- Re4Ag (I4/mmm): SevenNet-l3i5 (machine-learned potential) bulk modulus 278 GPa